Simulation summary

crystal; symmetry; case; functional; remark; result
zinc-blende GaP; F-43m; Co on Ga's site, in its lowest form at each charge; hybrid DFT (HSE06); not checked against measurements; isotropic principal value of the elastic dipole (positive if it expands the crystal) (charge -1, Fermi level at the valence band top) -1.3 eV
MgO; Fm-3m; Mn on Mg's site, in its lowest form at each charge; hybrid DFT (HSE06); "the supercell may bias an open shell's anisotropy; not checked against measurements"; isotropic principal value of the elastic dipole (positive if it expands the crystal) (charge 0) 3.8 eV
zinc-blende ZnS; F4̄3m; nitrogen atom occupying a sulfur lattice site, ground-state structure at each charge state q; DD-r2SCAN; not checked against measurements; isotropic principal value of the elastic dipole (positive if it expands the crystal) (charge -1, Fermi level at the valence band top) -9.8 eV
Cu; Fm-3m; Au on Cu's site; DFT (PBEsol); this method missed its lab check; isotropic principal value of the elastic dipole (positive if it expands the crystal) 7.0 eV
rhodium; -; substitutional antimony dopant; DFT (r2SCAN); the same calculation in PBEsol missed its lab check; isotropic principal value of the elastic dipole (positive if it expands the crystal) 9.7 eV
rock-salt tantalum carbide; Fm3̄m; oxygen atom occupying a carbon lattice site; DFT (PBEsol); not checked against measurements; isotropic principal value of the elastic dipole (positive if it expands the crystal) 2.7 eV
molybdenum; -; substitutional indium dopant; RPBE; the same calculation in PBEsol missed its lab check; isotropic principal value of the elastic dipole (positive if it expands the crystal) 6.8 eV
germanium; -; platinum in an interstitial position, most stable configuration on the diffusion path; DFT (r2SCAN); this method missed its lab check; isotropic principal value of the elastic dipole (positive if it expands the crystal) (charge 0) 7.9 eV
nickel; -; substitutional zirconium dopant; RPBE; this method missed its lab check; isotropic principal value of the elastic dipole (positive if it expands the crystal) 11.1 eV
B2 nickel monoaluminide; Pm3̄m; cadmium atom occupying a nickel lattice site; RPBE; not checked against measurements; isotropic principal value of the elastic dipole (positive if it expands the crystal) 11.5 eV
B2 ruthenium aluminide; Pm3̄m; copper atom occupying an aluminum lattice site; RPBE; not checked against measurements; isotropic principal value of the elastic dipole (positive if it expands the crystal) -1.3 eV
α-iron; -; substitutional manganese dopant; RPBE; this method missed its lab check; isotropic principal value of the elastic dipole (positive if it expands the crystal) 4.2 eV